DFT results

r2SCAN+D4 gives α-chromium (remark: in its own antiferromagnetic order) a net moment of 0.0 μB/atom. LAK predicts that tin thiohypodiphosphate (No. 7) (remark: it relaxed far from the starting structure) has an energy of formation of -0.4 eV/atom. In experiments on AlCl3 (C2/m), the formation enthalpy is -704 kJ/mol (monoclinic, 298.15 K). r2SCAN predicts that aluminum chloride (No. 12) has an energy of formation of -1.8 eV/atom. When CuI (F-43m) is measured, the longitudinal speed of sound is 2.797 km/s (zincblende, single crystal, 300 K, Hill average of single-crystal constants, ultrasonic pulse) and the Debye temperature is 181 K (zincblende). r2SCAN+D4 predicts that gamma-copper(I) iodide (No. 216) has a longitudinal speed of sound of 3.38 km/s, a transverse speed of sound of 1.64 km/s and a Debye temperature of 181 K.